r²SCAN+rVV10 predicts that Bi2ScTe3Cl3 [R-3] has a magnetic moment of 0.00 μB per atom.

r²SCAN+rVV10 gives orthorhombic GaSbO4 [Pnc2, no. 30] a magnetic moment of 0.00 μB per atom.